DFT results

Q: What does r²SCAN shifted to the HSE06 gap+SOC give for Ba₆Bi₂Al₁₂O₂₇ (#146)?
A: The ordinary-ray index of refraction at a wavelength of 589 nm is 1.79 and the RI at 589 nm (along c) is 1.80.

Task: estimate the DFT-r2SCAN result for RbAu2Tl2 (C2/m).
Answer: R at λ = 450 nm 48 %, R at λ = 550 nm 47 %, R at λ = 633 nm 55 % and R at λ = 650 nm 55 %

Task: estimate the r²SCAN+rVV10 result for La₄RhSe₃ (#65).
Answer: occupation n_5d per La atom 2.0, occupied La 5d band center relative to the Fermi level -2.77 eV, occupation n_4f per La atom 0.2, occupied La 4f band center relative to the Fermi level -2.39 eV, occupation n_4d per Rh atom 8.3 and occupied Rh 4d band center relative to the Fermi level -2.41 eV

Q: What does r²SCAN+rVV10 give for CsKPaBr6 (P-31c)?
A: The E_above_hull is 65 meV/atom, the cohesive energy Ec is 3.79 eV per atom, the calculated density is 3.76 g cm⁻³ and the DFT+SOC formation energy is -1.849 eV per atom.

Q: What does r²SCAN+U give for Sr2Fe2O5 (Ima2)?
A: The Pugh ratio (K/G) is 2.23, the longitudinal sound velocity vL is 6.40 km/s, the shear sound velocity is 3.39 km/s, the vm is 3.79 km/s, the Debye temp. is 472 K and the minimum lattice thermal conductivity is 1.3 W/m-K.

Task: estimate the r²SCAN+rVV10 result for BaSrAsI (#160).
Answer: elastic constant C11 55.9 GPa, elastic constant C12 16.5 GPa, elastic constant C13 19.2 GPa, elastic constant C33 43.0 GPa, elastic constant C44 19.2 GPa and elastic constant C14 6.3 GPa

Q: What does DFT-r2SCAN give for PbZnBP₂O₉ (#2)?
A: The elastic constant C45 is -4.1 GPa, the elastic constant C46 is -12.1 GPa and the elastic constant C56 is 3.3 GPa.

Task: estimate the DFT-r2SCAN result for Zr3Ir2CuZnAl2 (Amm2).
Answer: N(EF) 0.43 per eV per atom

Task: estimate the DFT-r2SCAN result for Sc₄CTe₂S (#10).
Answer: average partial charge on scandium by Bader partitioning 1.63 e, average partial charge on carbon by Bader partitioning -2.35 e, average partial charge on tellurium by Bader partitioning -1.27 e and average partial charge on sulfur by Bader partitioning -1.61 e

Q: What does DFT-r2SCAN give for Sc₃CoGa₅ (#189)?
A: The G is 72.1 GPa, the elastic modulus is 176 GPa, the Poisson ratio (ν) is 0.22, the calculated density is 6.00 g cm⁻³, the bulk modulus under hydrostatic loading is 104 GPa and the A^U is 0.21.

Task: estimate the r²SCAN shifted to the HSE06 gap result for NASICON-type PbTi₄(PO₄)₆.
Answer: ordinary-ray index of refraction at a wavelength of 589 nm 1.90 and RI at 589 nm (along c) 1.94

Q: What does DFT-r2SCAN give for hexagonal GdCu₅?
A: The average Bader volume per Gd atom is 17.3 Å3 and the average Bader volume per Cu atom is 14.2 Å3.

Q: What does DFT-r2SCAN give for RbGdMo2O8 (P-3m1)?
A: The E_f is -2.58 eV per atom.

Q: What does DFT-r2SCAN give for LuCu3Al2 (Cmmm)?
A: The occupation n_5d per Lu atom is 2.3, the occupied Lu 5d band center relative to the Fermi level is -2.50 eV, the occupation n_4f per Lu atom is 14, the occupied Lu 4f band center relative to the Fermi level is -4.94 eV, the occupation n_3d per Cu atom is 9.7 and the occupied Cu 3d band center relative to the Fermi level is -3.53 eV.

Q: What does DFT-r2SCAN give for ScTa4S8 (P63/mmc)?
A: The real permittivity ε′ at 633 nm is 12 and the imaginary permittivity ε″ at 633 nm is 8.7.

Q: What does DFT-r2SCAN give for La₂RuSn₄ (#38)?
A: The average partial charge on lanthanum by Bader partitioning is 1.43 e, the average partial charge on ruthenium by Bader partitioning is -1.02 e and the average partial charge on tin by Bader partitioning is -0.46 e.